(100) Co3Ni2Si10 surface (space group C2/m), slab thickness = 10.9 Å
functional: r2SCAN
surface energy γ: 2.08 J m-2

(0001) InCu3O2 surface (space group R-3m), slab thickness = 6.5 Å
functional: LDA
remark: doubtful: it includes the strain energy of another functional's geometry
surface energy γ: 0.25 J m-2

(10-10) TaMoN2 surface (space group P-3m1), slab thickness = 5.0 Å
functional: SevenNet-0 (machine-learned potential)
surface energy γ: 1.10 J m-2

(100) theta-alumina surface, slab thickness = 5.8 Å
functional: MACE-MPA-0 (machine-learned potential)
surface energy γ: 0.58 J m-2
measured: Al2O3 (phase not stated): mean surface energy = 0.905 J/m² (face)

(0001) MnCo2 surface (space group P-3m1), slab thickness = 17.6 Å
functional: WC
remark: doubtful: it includes the strain energy of another functional's geometry
surface energy γ: 2.55 J m-2

(001) magnesium metasilicate surface (space group C2/m), slab thickness = 22.1 Å
functional: PBEsol
surface energy γ: 1.58 J m-2

(001) pyrite iron diselenide surface, slab thickness = 5.7 Å
functional: PBE
remark: doubtful: it includes the strain energy of another functional's geometry
surface energy γ: 1.02 J m-2

(11-20) CSi3 surface (space group R3m), slab thickness = 5.0 Å
functional: Tersoff (force field)
surface energy γ: 1.11 J m-2

(11-20) ferroelectric lithium tantalate surface (space group R3c), slab thickness = 10.3 Å
functional: PBE
remark: doubtful: it includes the strain energy of another functional's geometry
surface energy γ: 1.17 J m-2

(010) RhCoPt2 surface (space group C2/m), slab thickness = 6.7 Å
functional: MACE-MPA-0 (machine-learned potential)
surface energy γ: 2.12 J m-2

(11-20) Ga3As2Sb surface (space group P3m1), slab thickness = 6.2 Å
functional: PET-OMAD-S (machine-learned potential)
surface energy γ: 0.57 J m-2

(110) CsCl-type nickel monoaluminide surface, slab thickness = 22.3 Å
functional: PET-OMat-S (machine-learned potential)
surface energy γ: 1.57 J m-2

(111) antifluorite magnesium germanide surface (space group Fm-3m), slab thickness = 11.0 Å
functional: SCAN
remark: doubtful: it includes the strain energy of another functional's geometry
surface energy γ: 0.66 J m-2

(001) cotunnite-type barium iodide surface, slab thickness = 5.4 Å
functional: SevenNet-0+D3(BJ) (machine-learned potential)
surface energy γ: 0.17 J m-2

(111) tungsten surface, slab thickness = 4.6 Å
functional: r2SCAN
surface energy γ: 3.77 J m-2
measured: W (bcc, Im-3m): mean surface energy = 2.8 J/m²

(001) C49 hafnium disilicide surface (space group Cmcm), slab thickness = 7.3 Å
functional: PBEsol
surface energy γ: 1.74 J m-2

TiCrC2 (space group R-3m), (11-20) surface, 5.9 Å film
functional: PET-OMAD-S (machine-learned potential)
surface energy γ: 2.94 J m-2

(100) Ag2NiSn surface (space group P4/nmm), slab thickness = 4.2 Å
functional: PBE
remark: doubtful: it includes the strain energy of another functional's geometry
surface energy γ: 0.79 J m-2

(001) chromium monosilicide surface (space group P2_13), slab thickness = 11.4 Å
functional: PBE
remark: doubtful: it includes the strain energy of another functional's geometry
surface energy γ: 2.21 J m-2

(11-20) IGZO surface (space group R3m), slab thickness = 8.3 Å
functional: LDA
remark: doubtful: it includes the strain energy of another functional's geometry
surface energy γ: 1.31 J m-2

(10-10) YAl2N3 surface (space group P-3m1), slab thickness = 5.4 Å
functional: SevenNet-l3i5 (machine-learned potential)
surface energy γ: 2.44 J m-2

(11-20) WMo2N3 surface (space group P-6m2), slab thickness = 5.7 Å
functional: PET-MAD-S 1.6 (machine-learned potential)
surface energy γ: 2.09 J m-2

(11-20) In2GaTe2Se surface (space group P3m1), slab thickness = 8.4 Å
functional: r2SCAN
surface energy γ: 0.19 J m-2

(110) gallium antimonide surface, slab thickness = 4.3 Å
functional: MACE-MPA-0 (machine-learned potential)
surface energy γ: 0.37 J m-2

(10-10) palladium silicide surface (space group P-62m), slab thickness = 11.1 Å
functional: PET-OMat-S (machine-learned potential)
surface energy γ: 1.36 J m-2

(010) ordered HfSi0.5Sn0.5 surface (space group P2_1/m), slab thickness = 7.8 Å
functional: PET-MAD-S 1.6 (machine-learned potential)
surface energy γ: 1.57 J m-2

(100) diiron arsenide surface (space group P4/nmm), slab thickness = 5.4 Å
functional: MACE-MPA-0 (machine-learned potential)
surface energy γ: 1.37 J m-2

(010) ordered Zr0.5Ti0.5Si2 surface (space group Amm2), slab thickness = 3.6 Å
functional: LDA
remark: doubtful: it includes the strain energy of another functional's geometry
surface energy γ: 2.32 J m-2

Mn2IrAu (space group P4/mmm), (110) surface, 7.9 Å film
functional: PBE
remark: not the ground state; doubtful: it includes the strain energy of another functional's geometry
surface energy γ: 1.90 J m-2

epsilon-FeSi (space group P213), (001) surface, 8.9 Å film
functional: MACE-MPA-0 (machine-learned potential)
surface energy γ: 2.09 J m-2

(010) TiMoCo2Si2 surface (space group Pmc2_1), slab thickness = 13.8 Å
functional: PBEsol
surface energy γ: 3.15 J m-2

(100) silica surface (space group I4_1/amd), slab thickness = 7.0 Å
functional: PBEsol
surface energy γ: 1.32 J m-2
measured: SiO2 (amorphous): mean surface energy = 0.26 J/m² (296 K, total surface energy, anhydrous, heat of solution)